{"compound": "Pb2SnSe2Te", "space_group": "P3m1", "method": "hybrid DFT (HSE06)", "lattice constant a [Å]": 4.402, "lattice constant c [Å]": 10.88}
{"compound": "WMoSeTe3", "space_group": "P-6m2", "system": "vanadium substituting for W (next to 6 Te), 1 in 6", "method": "rev-vdW-DF2", "lattice constant a [Å]": 3.478, "lattice constant c [Å]": 27.57, "mean distance from the doped site to its 6 nearest neighbours [Å]": 2.684, "change in volume per atom [%]": -0.263}
{"compound": "ZrMnGe2", "space_group": "P4/nmm", "system": "Mo substituting for Mn, 1 in 8", "method": "DFT (r2SCAN)", "remark": "doubtful", "lattice constant a [Å]": 3.799, "lattice constant c [Å]": 9.599, "mean distance from the doped site to its 8 nearest neighbours [Å]": 2.628}
{"compound": "Al3B2As5", "space_group": "Cm", "system": "Ge substituting for As (next to 2 Al and 2 B), 1 in 25", "method": "DFT (r2SCAN)", "lattice constant a [Å]": 6.596, "lattice constant b [Å]": 18.75, "lattice constant c [Å]": 3.709, "mean distance from the doped site to its 4 nearest neighbours [Å]": 2.301, "change in volume per atom [%]": -0.030}
{"compound": "Zr4N3", "space_group": "R3m", "method": "DFT (r2SCAN)", "lattice constant a [Å]": 3.237, "lattice constant c [Å]": 32.09}
{"compound": "VCo3", "space_group": "Pm-3m", "system": "Nb substituting for Co, 1 in 24", "method": "DFT (r2SCAN)", "lattice constant a [Å]": 3.508, "mean distance from the doped site to its 12 nearest neighbours [Å]": 2.563, "change in volume per atom [%]": 2.780}
{"compound": "Sc4Sb3Te", "space_group": "Cmmm", "method": "DFT (r2SCAN)", "lattice constant a [Å]": 8.322, "lattice constant b [Å]": 11.77, "lattice constant c [Å]": 4.159}
{"compound": "Cu2MnSiSe4", "space_group": "Pmn21", "system": "Bi substituting for Si, 1 in 4", "method": "DFT (r2SCAN)", "lattice constant a [Å]": 7.983, "lattice constant b [Å]": 6.845, "lattice constant c [Å]": 6.570, "mean distance from the doped site to its 4 nearest neighbours [Å]": 2.740, "change in volume per atom [%]": 3.481}